Simulation summary

RPBE//rev-vdW-DF2 predicts that the surface reaction CH₃CNCH₂_ads → CH₃CNCH_ads + H_ads on IrAl(110), Al/Ir termination has an activation barrier from the adsorbed reactant of 0.28 eV.
r2SCAN+rVV10//rev-vdW-DF2 gives the reaction Ru(C6H6)(chd)* + O* → Ru(cyclo[CCHCHCHCHCH])(chd)* + OH* on Ru(0001) precovered with 5.0 O per nm² (1.59 nm² cell, chd: 1,3-cyclohexadiene) (remark: the same calculation in rev-vdW-DF2 missed its lab check on clean surfaces' barriers; the barrier may be too high, as the path starts above the reactants' lowest state; a lower path, on which other bonds change too, may exist; the clean surface's cell may differ in width) an energy of the transition state less that on the clean surface, both relative to the gas of 1.03 eV.
DFT-r2SCAN gives HfO₂ + 6.25 at.% La + 3.12 at.% W (cation basis), orthorhombic Pbca, antipolar (stress-free, Hf₂₉La₂WO₆₄ SQS supercell, one configuration) (remark: not checked against measurements) an energy relative to the polar Pca21 phase of -15.0 meV per formula unit.
PBEsol ΔSCF on r2SCAN geometries predicts that antisite oxygen on the nitrogen sublattice in sinoite (N₂OSi₂) (charge -1, atom: Si with 1 O at 1.65 Å, 2 N at 1.75 to 1.80 Å and 1 Si at 2.49 Å, 1.6 Å from the defect) (remark: such values missed their lab check; the frozen core may make Si's shifts 10 to 20% too large) has a core-level Si 2p binding-energy shift (relative to the perfect crystal) of -1.63 eV.
HSE06-D3(BJ) on r2SCAN+rVV10 geometries predicts that a bilayer of H-MoSTe (S-Mo-Te from the bottom) on MoSe2 in AbA AbA stacking (site letters run upward, cations lowercase and anions uppercase, layers constrained to equal in-plane lattice constants) (remark: not checked against measurements; sensitive to the layer spacing, which this method didn't relax) has an energy relative to AbA BcB stacking of 147.00 meV per unit cell.
transition-state theory on optB88-vdW//r2SCAN+rVV10 predicts that the reaction HfCl4 → HfCl3* + Cl* at a full inhibitor layer of acetylacetone (enol) (bound by Hacac → C5H7O2* + ½ H2; 3.4 per nm²), less one molecule per cell, on bare TiN(100) surface (supercell area 1.78 nm², p_gas = 10 Pa) (remark: not checked against measurements; from a constrained structure, not a true saddle; the rate leaves out the wait in a deeper state, so may be far too fast; the top may be a constrained point on the way into the layer; with estimated vibrations) has a log10 of the net rate per site in s⁻¹, ignoring competing reactions (150 °C) of 4.2, a log10 of the net rate per site in s⁻¹, ignoring competing reactions (250 °C) of 4.1 and a log10 of the net rate per site in s⁻¹, ignoring competing reactions (350 °C) of 4.1.
ωB97M-V/SMD//B3LYP-D4 gives HF₂⁻-mediated Y–O bond cleavage in the Y(OH)₂(H₂O)-OSi(OH)₃ cluster model of yttrium silicate in aqueous solution (3 added explicit waters, c(etchant) = 1 mol/L, via initial addition of the new group to the metal) (remark: this method missed its lab check; the metal has fewer neighbors than in many solids, so may react far more easily than its film; the metal may hold too few waters; ωB97M-V's barriers on metals are below measured ones; forms with a further bridge, which can be much lower, were left out) a Gibbs energy barrier at 25 °C (largest rise from the reactants or any minimum reached first) of 47.5 kJ/mol and a log10 of the Eyring rate per bond in s⁻¹ (25 °C, 1 mol/L of etchant) of 4.5.
HSE06 on r2SCAN+rVV10 geometries gives polar o-Hf₀.₅Zr₀.₅O₂ with 6.25% of the cations replaced by Gd and 1.56% of the O sites left vacant as compensation (zero stress, single Hf₁₅Zr₁₅Gd₂O₆₃ SQS cell, homogeneous polarization switching with polar and spacer layers interchanged) (remark: 4f levels left out) a calculated band gap (at the transition state) of 5.16 eV.